Calculated properties

HSE06 ΔSCF on r²SCAN+rVV10 geometries predicts that a surface Al atom (bonded to 3 O, and to C of the adsorbate; 0.5 Å above the adsorbate-free surface's top heavy atom; one of 2 alike) beside intact adsorbed MgCp2 on bare α-Al2O3(0001) (coverage 0.73 per nm²) (remark: its lab check passed, but had no case like this; partly dissociated, with a bond stretched by over 18%; its calibration, in a metal, may not carry over) has a BE(Al 2p3/2) relative to E_vac of the surface prior to adsorption (single-line experimental calibration) of 78.00 eV. PBEsol ΔSCF on r²SCAN+rVV10 geometries predicts that a surface Al atom (bonded to 6 Ru and 2 Al, and to F of the adsorbate; level with the adsorbate-free surface's top heavy atom; one of 2 alike) beside reacted NF3 (split into N (on Al and Ru) and 3 × F (on Al and Ru)) on clean RuAl(110) slab (coverage 1.00 per nm²) (remark: its lab check passed, but had no case like this; its calibration, in a metal, may not carry over; other products may be lower) has a BE(Al 2p3/2) relative to the Fermi edge with single-line experimental calibration of 72.29 eV. PBEsol ΔSCF on r²SCAN+rVV10 geometries gives an Al atom (in AlCl2; bonded to 2 Cl, and to 2 N of the surface) of the adsorbed product of the step N-H* + AlCl3 → N-AlCl2* + HCl on (10-10)-oriented AlN whose outermost Al atoms each carry one NH2 and whose outermost N atoms each carry one H (coverage 1.08 per nm²) (remark: its lab check passed, but had no case like this; its calibration, in a metal, may not carry over; the product may have lower forms) a BE(Al 2p3/2) relative to E_vac of the surface prior to adsorption (single-line experimental calibration) of 78.59 eV. r²SCAN ΔSCF on r²SCAN+rVV10 geometries gives a surface Al atom (bonded to 6 Ni and 4 Al, and to C of the adsorbate; level with the adsorbate-free surface's top heavy atom) beside reacted GaMe3 (split into C2H6Ga (on Ni) and CH3 (on Al and Ni)) on clean NiAl(110) slab (coverage 1.08 per nm²) (remark: its lab check passed, but had no case like this; its calibration, in a metal, may not carry over; other products may be lower) a BE(Al 2p3/2) relative to the Fermi edge with single-line experimental calibration of 72.68 eV. PBEsol ΔSCF on r²SCAN+rVV10 geometries predicts that a surface Al atom (bonded to 9 Al, and to Ti of the adsorbate; level with the adsorbate-free surface's top heavy atom; one of 2 alike) beside intact adsorbed TiCl4 on adsorbate-free Al(111) (coverage 0.91 per nm²) (remark: its lab check passed, but had no case like this) has a BE(Al 2p3/2) relative to the Fermi edge with single-line experimental calibration of 72.54 eV and an Al 2p3/2 core-level shift with respect to the substrate line of -0.11 eV. r²SCAN ΔSCF on r²SCAN+rVV10 geometries gives an Al atom (bonded to 3 N of the surface) of reacted AlCl3 (split into Al (on N) and 3 × Cl (on Si)) on bare β-Si3N4(0001) (coverage 0.67 per nm²) (remark: its lab check passed, but had no case like this; the surface is metastable, as it has a lower form; its calibration, in a metal, may not carry over; other products may be lower) a BE(Al 2p3/2) relative to E_vac of the surface prior to adsorption (single-line experimental calibration) of 80.71 eV.